[r2SCAN+rVV10] CsGa2Ge2Ir4 (I4/mmm, #139): E_f = -0.32 eV per atom
[r2SCAN+rVV10] KAlTi2N4 (R-3m): E_f = -1.46 eV per atom
[DFT-r2SCAN] AgSc(CO3)2 (P63/m): E_f = -1.89 eV per atom
[r2SCAN+rVV10] GeHf2KTe2 (P63/mmc, #194): E_f = -0.99 eV per atom
[HSE06+D3] HInMoO5 (P-1, #2): E_f = -1.67 eV per atom
[r2SCAN+rVV10] Cu2S (P43212, #96): E_f = -0.20 eV per atom [experiment: Cu2S (P21/c): formation enthalpy -19 kcal/mol (crystalline, from alpha sulfur)]
[r2SCAN+rVV10] GeN (P63/mmc, #194): E_f = 0.01 eV per atom
[DFT-r2SCAN] Ge2W (Pnma, #62): E_f = 0.07 eV per atom
[DFT-r2SCAN] CrTe7O16 (P1): E_f = -1.18 eV per atom
[r2SCAN+rVV10] AgBi2Te4 (R-3m, #166): E_f = -0.17 eV per atom
[DFT-r2SCAN] Hf15SnGe16 (Cm): E_f = -0.56 eV per atom
[DFT-r2SCAN] PdSiTe (P213): E_f = -0.25 eV per atom
[DFT-r2SCAN] BeN2Th (Pna21, #33): E_f = -1.49 eV per atom
[r2SCAN+rVV10] ordered In0.5Al0.5N (Pna21, #33): E_f = -0.90 eV per atom
[DFT-r2SCAN] NdO3Rh (Cmcm, #63): E_f = -2.33 eV per atom
[DFT-HSE06] In2MgS4 (I-42m, #121): E_f = -0.94 eV per atom